Simulation summary

ordered ZnGeAs0.5P1.5 (space group C2) | r²SCAN's bands fitted to HSE06's (with spin-orbit coupling) | bandgap of the input band structure (HSE06 with SOC) 1.81 eV
ScHfRu2 (space group Fm-3m) | DFT (r2SCAN) | volume per atom 16 Å³/atom
Ti3GeC2 (space group P63/mmc) | isotropic Eliashberg theory in r²SCAN | isotropic Eliashberg Tc (r2SCAN, SOC-corrected where applicable) 0.0 K
Pd8In2Te (113) (space group P4/mmm) | DFT (r2SCAN) | surface energy σ 1.1 J m⁻²
BaY2MgO5 (space group Pnma), carriers: electrons | HSE06 with spin-orbit coupling where it matters, over all directions | electron band mass 1.19 mₑ
MnFe4 (115) (space group Fmmm) | DFT (r2SCAN) | surface energy σ 2.2 J m⁻²
Mg4Se3S (space group R3m) | DFT (r2SCAN) | magnetic moment 0.0 μ_B/atom
Pb3GeO8 (space group Immm) | DFT (r2SCAN) | heat of formation -1.1 eV atom⁻¹
Ti3SnO (space group Cmcm) | r²SCAN, with independent particles | film extinction coefficient at 193 nm 2.04 | real part of the film's complex refractive index at 193 nm 1.49 | layer thickness d (OD = 3, λ = 193 nm) 53 nm
Ag2GaBS4 (space group I-4) | r²SCAN's bands fitted to HSE06's (with spin-orbit coupling) | bandgap of the input band structure (HSE06 with SOC) 2.86 eV
Y3Cu2Ga (041) (space group Cmcm) | DFT (r2SCAN) | surface energy σ 1.1 J m⁻²
Nd2HgO4 (space group C2/m) | r²SCAN+rVV10 | volume per atom 16 Å³/atom
AlSiO3 (space group P-31m), temperature: 300, grain: 20, mass of: Si, mass: 70.8 | Boltzmann equation in r²SCAN, with Si's mass set to 70.8 | orientation-averaged phonon thermal conductivity at 300 K from the Boltzmann transport equation using r²SCAN and a modified mass for one element 53.27 W m⁻¹ K⁻¹ | maximum directional κL at 300 K from the r2SCAN phonon Boltzmann transport equation with one element's mass modified 59.13 W m⁻¹ K⁻¹ | lattice thermal conductivity along the least conductive direction at 300 K (BTE, r2SCAN, one element's atomic mass modified) 41.56 W m⁻¹ K⁻¹ | lattice thermal conductivity anisotropy κ_max/κ_min at 300 K with one element's mass changed (BTE, r2SCAN) 1.42 | r2SCAN BTE isotope-pure κph at T = 300 K, averaged over directions, with one element assigned a different mass 54.09 W m⁻¹ K⁻¹ | average phonon linewidth-to-frequency ratio at 300 K from the r2SCAN Boltzmann transport equation with the mass of one element modified 0.60 %
rock-salt PbTe (space group Fm-3m) | DFT (r2SCAN) | EPC constant λ at a p-type doping level of 0.1 holes/atom (r2SCAN) 0.65 | r2SCAN ωln for hole doping of 0.1 per atom 6.6 meV | Tc (anisotropic, r2SCAN, 0.1 holes/atom) 2.4 K | r2SCAN superconducting transition temperature at a doping of 0.1 holes per atom 2.1 K; vs expt.: PbTe (Fm-3m): superconducting temperature 1.6 K (Tl-doped with 0.5 at.% Na added)
Hg3Te2Br2 (space group I213) | r²SCAN+rVV10 | shear modulus of elasticity 6 GPa | Young's modulus of elasticity 17 GPa
ordered Mg0.75Hg0.25Te (102) (space group I-42m) | r²SCAN+rVV10 | surface energy σ 0.4 J m⁻²
β-InSe (space group P63/mmc) | Boltzmann equation in r²SCAN+rVV10 | r2SCAN BTE coherent share of κ_lat at 300 K 0.43 % | max-to-min anisotropy ratio of the phonon thermal conductivity at 300 K from r²SCAN BTE calculations 7.18 | r2SCAN BTE phonon thermal conductivity κph in the direction of poorest heat conduction at 300 K 1.68 W m⁻¹ K⁻¹ | r2SCAN BTE mode-averaged phonon linewidth normalized by frequency at 300 K 0.90 % | average lattice thermal conductivity at 300 K from the Boltzmann transport equation with r2SCAN 8.58 W m⁻¹ K⁻¹; vs expt.: InSe (γ, R3m): thermal conductivity 1.74 W/(m K) (along c)
Li2CaUF8 (space group I-4) | r²SCAN+U | volume per atom 12 Å³/atom
BaCoTeO6 (space group P312) | PBEsol+DMFT at 600 K with no U on the anions (remark: as a metal, which may be false) | daylight transmittance of a 10 nm film of the metal from dynamical mean-field theory 72 % | ratio of DMFT to DFT optical spectral weight up to 0.5 eV 18 % | α_sol (flat metal surface, DMFT) 80 % | absorption coefficient at a wavelength of 633 nm from dynamical mean-field theory 11.2 per μm | DMFT-calculated reflectivity R at λ = 633 nm 20 % | Eg (paramagnetic, DMFT optics) 0.0 eV
Tl5Hg2Te5 (space group C2/m), gap: HSE06 | r²SCAN+rVV10, with independent particles | layer thickness d (OD = 3, λ = 193 nm) 64 nm | real part of the film's complex refractive index at 193 nm 0.97 | film extinction coefficient at 193 nm 1.77
InGeSe (space group R-3m), carriers: holes | HSE06 with spin-orbit coupling where it matters, averaged at 300 K, over all directions | avg. mh* at the HSE06 level 0.42 mₑ
ZrRh6Ge4 (20-21) (space group P-6m2) | DFT (r2SCAN) | surface energy σ 1.6 J m⁻²
W5N6 (11-22) (space group P63/mcm) | DFT (r2SCAN) | work function Φ 4.5 eV
BaRhSn (101) (space group Pnma) | DFT (r2SCAN) | work function Φ 2.0 eV